DFT results

DFT-PBEsol gives radium strontium fluoride (RaSr2F6) (space group No. 139) a VRH shear modulus G of 29.13 GPa, a Young's modulus (Voigt–Reuss–Hill average) of 76.14 GPa, a c11 of 99.50 GPa, a c12 of 47.65 GPa and a c13 of 45.42 GPa.
MACE-MPA-0 (machine-learned potential) gives manganese silver aluminum sulfide (Mn2Ag2AlS6) (space group No. 12) a lowest optical phonon frequency at Γ (imaginary shown as negative) of 23.43 1/cm.
vdW-DF-C09 gives Lu6In2S7O5 (space group No. 1) a calculated energy band gap of 2.09 eV.
hybrid DFT (HSE06) predicts that the (001) face of V-Mo compound V2Mo5 (space group No. 12) (20.4 Å film) has a DOS within ~0.2 eV of EF of 0.481 states/eV per atom.
DFT-PBEsol gives the (101) surface of Sc2HfRu3 (space group P4/mmm) (12.1 Å film) a work function Φ of 3.62 eV.
HISS predicts that the (10-10) face of Mn-Ir compound Mn5Ir (space group No. 189) (7.6 Å film) (remark: doubtful: it includes the strain energy of another functional's geometry) has a specific surface energy of 2.25 J m⁻².
TM gives the point defect V_As^0 in La6Sb3As2Te (space group No. 12) (36-atom cell, from the pure elements) (remark: doubtful: it includes the strain energy of another functional's geometry) a formation enthalpy of 3.81 eV.
r2SCAN+SOC predicts that a Zr2BN(001) slab (space group No. 63) (9.5 Å film) has a DOS within ~0.2 eV of EF of 0.416 states/eV per atom.
DFT (r2SCAN) predicts that the point defect Cs_Ba (12-fold site) in Ba-Sr-In compound Ba2SrIn (space group No. 99) (1 in 16) has a DOS within ~0.4 eV of EF of 1.111 states/eV per atom.
DFT (r2SCAN) gives the (110) face of Tm-Hg compound TmHg (space group No. 221) (5.2 Å film) a work function Φ of 3.35 eV.
HSE03 predicts that the (001) surface of NbRh (space group P2/m) (18.0 Å film) has a work function Φ of 4.40 eV.
TM predicts that NaLiMgZrSe4 (space group No. 10) has a directionally averaged hole effective mass (harmonic mean) of 0.461 m_e and an energy of mixing ΔE_mix (reference states: Na2MgZrSe4 and Li2MgZrSe4, both in space group P2/m) of 16.93 meV per atom.
PET-OMAD-S (machine-learned potential) gives Ca4Ga2N (space group I41/amd) a VRH shear modulus G of 34.51 GPa, a Young's modulus (Voigt–Reuss–Hill average) of 82.96 GPa, a c11 of 99.70 GPa, a c12 of 23.94 GPa, a c13 of 25.41 GPa and a c33 of 72.39 GPa.
hybrid DFT (HSE06) gives the (100) surface of Cs2NiBr5 (space group I4mm) (7.5 Å film) (remark: doubtful: it includes the strain energy of another functional's geometry) a specific surface energy of 0.09 J m⁻².
DFT (r2SCAN) predicts that W substituting for Ta (site 2 of 2) in Ta3Ti2VC6 (space group P-1) (1 in 6) has a substitutional energy of 1.58 eV.
optB88-vdW gives the point defect Zn_Ge in barium magnesium silver germanide (BaMgAgGe2) (space group No. 119) (1 in 18) a DOS within ~0.4 eV of EF of 0.287 states/eV per atom.
GAM predicts that a neutral Te vacancy (site 4 of 4) in HgZn3Te4 (space group Pm) (32-atom cell) has a calculated width of the largest electronic gap close to EF of 1.196 eV and a calculated E_gap (HOMO-LUMO) of 1.196 eV.
mBEEF predicts that europium hydride (EuH2) (space group No. 62) has a maximum local spin moment of 6.715 μ_B.
r2SCAN+D4 gives a Ga4NP2As(010) slab (space group No. 8) (5.6 Å film) an electron affinity χ of 4.62 eV.
WC gives the point defect Zn_Pd in V-Pd compound VPd12 (space group No. 204) (1 in 24) a DOS within ~0.4 eV of EF of 1.134 states/eV per atom.
DFT (r2SCAN) predicts that the (010) surface of Ru3Pt2Ni (space group Cm) (4.1 Å film) has a calculated energy band gap of 0.00 eV.
DFT-PBEsol gives the (010) face of Nb-W-Mo compound NbWMo2 (space group No. 71) (9.0 Å film) a DOS within ~0.2 eV of EF of 0.708 states/eV per atom.
DFT (r2SCAN) predicts that Mn substituting for Nb in Nb3In (space group Pm-3n) (1 in 24) has a DOS within ~0.4 eV of EF of 1.062 states/eV per atom, a spin polarisation of the electronic states near the Fermi level of -4.37 %, a total magnetic moment per cell of 4.264 μ_B and a maximum local spin moment of 3.961 μ_B.
HSEsol predicts that Nb substituting for Al in rhombohedral LaAlO3 (space group R-3c) (1 in 8) has a calculated width of the largest electronic gap close to EF of 3.668 eV, a calculated E_gap (HOMO-LUMO) of 1.408 eV, a total magnetic moment per cell of 2 μ_B and a maximum local spin moment of 1.320 μ_B. Measurements on undoped LaAlO3 (perovskite, R-3c) find a band gap of 5.6 eV.
HSE03+SOC gives the point defect Ti_Zr^0 (site 1 of 2) in ordered Zr0.8Ti0.2C (space group No. 166) (30-atom cell) a DOS within ~0.4 eV of EF of 0.121 states/eV per atom.
DFT (r2SCAN) gives the (11-20) face of Ba-Sr-Cu compound BaSr2Cu (space group No. 166) (8.7 Å film) a specific surface energy of 0.47 J m⁻².
DFT-PBEsol gives the Ta-W-Mo compound Ta3WMo (space group No. 12) a DOS within ~0.2 eV of EF of 0.764 states/eV per atom.
DFT (LDA) predicts that a neutral I vacancy (site 3 of 4) in ZrI4 (space group C2/c) (40-atom cell) has a total magnetic moment per cell of 0.999 μ_B and a maximum local spin moment of 0.360 μ_B.
DFT-PBEsol gives lanthanum nickel tin phosphide (LaNi2SnP) (space group No. 129) a DOS within ~0.2 eV of EF of 0.612 states/eV per atom.
PBEsol+U+SOC gives the (100) surface of Be2Pr2GeO7 (space group P-421m) (3.8 Å film) (remark: not the ground state) a net spin moment of 0.33 μB per atom.
DFT (r2SCAN) predicts that Tl2GeF6 (space group No. 225) has an effective mass of electrons of 0.57 m_e.
WC predicts that a neutral N vacancy (next to 2 Hf, 2 Ti and 2 Zr) in Hf3Zr3Ti2N8 (space group Cm) (48-atom cell) has a DOS within ~0.4 eV of EF of 0.370 states/eV per atom.